{"formula": "Sc3Cu4Ge4", "sg": "Immm", "case": "r2SCAN structure, axes a < b < c", "xc": "DFT-PBEsol", "average Fermi velocity [×10⁵ m/s]": 5.57}
{"formula": "single copper adatom on copper (111) with titanium on a quarter of the top-layer lattice sites", "xc": "r2SCAN+rVV10", "remark": "this method missed its lab check on metal adatoms; the added element's arrangement is assumed", "adsorption energy relative to the free atom (negative = bound) [eV]": -3.383}
{"formula": "amorphous phase of In-Ga-Zn-O with 4:1:1 cation stoichiometry", "case": "H on metal at an O vacancy holding two H (charge 0)", "xc": "HSE06 on r2SCAN geometries", "remark": "such values missed their lab check, which had only other elements; a learned potential made the glass; some sites include a lasting rearrangement of the glass", "arithmetic mean of the ²H C_Q magnitudes at 8 sites [MHz]": 0.047, "smallest absolute ²H quadrupole coupling constant C_Q among 8 sites [MHz]": 0.017, "²H quadrupole coupling e²qQ/h (C_Q), largest magnitude among 8 sites [MHz]": 0.079, "²H C_Q magnitude std. dev. (1σ, 8 sites) [MHz]": 0.022}
{"formula": "reaction MoCp2(NH)* → MoCp(NH)* + (Cp)* on Mo/N-terminated β-Mo2N(001)", "xc": "harmonic transition-state theory on r2SCAN+rVV10//rev-vdW-DF2", "remark": "the same calculation in rev-vdW-DF2 missed its lab check on barriers; the program warned about an electronic state; the barrier may be far too high, as the path may not begin at the reactant's lowest pose", "200 °C forward rate constant, log10(k/s⁻¹)": 7.3, "300 °C forward rate constant, log10(k/s⁻¹)": 8.5, "400 °C forward rate constant, log10(k/s⁻¹)": 9.4}
{"formula": "Ti-alloyed polar Pca2₁ ZrO2 with Ti on 12.5% of cation sites", "case": "(001) film, +2% biaxial strain, one Zr28Ti4O64 SQS", "xc": "DFT (LDA)", "remark": "not checked against measurements", "unit-cell parameter a [Å]": 5.289, "b-axis lattice parameter [Å]": 5.071, "lattice constant c [Å]": 4.952}
{"formula": "cleavage of the Si–O bond by HF in water for the Si(OSiH3)F2-OSiH3 cluster model of SiO2", "case": "no further explicit waters, etchant at 1 mol/L, associative path", "xc": "r2SCAN-D4/SMD//B3LYP-D4", "remark": "this method missed its lab check", "activation free energy at 25 °C (largest rise from the reactants or any earlier minimum) [kJ/mol]": 99.4, "per-bond log10 TST rate (rate in s⁻¹) for 1 M etchant at T = 25 °C": -4.6}
{"formula": "a-InGaO (In:Ga = 1:1)", "case": "O atom (bonded to 4 In; to 3 In without the defect; 3.02 Å from the defect) at an O vacancy holding one H (charge -1; as H on metal; the missing O was bonded to 3 In and 1 Ga; nearest metals Ga at 1.7 Å, In at 1.8 Å, In at 2.5 Å, Ga at 3.6 Å and Ga at 3.7 Å)", "xc": "HSE06 on r2SCAN geometries", "remark": "such values missed their lab check; a learned potential made the glass; metals trap two of the electrons, and in HSE06 such forms are almost never as stable as charge +1", "C_Q (e²qQ/h) of ¹⁷O [MHz]": -3.46}
{"formula": "F-covered InP(110) at a coverage of 4.1 F atoms/nm², starting from the clean surface", "case": "reaction HF(g) → F(surface) + 1/2 H2(g), surface area of 1.47 nm² per cell", "xc": "HSE06//r2SCAN+rVV10", "remark": "r2SCAN+rVV10 missed its lab check on metals; a rebuilt layer, which a real surface needn't reach", "cumulative average reaction energy up to this coverage, starting from zero [eV]": -0.43}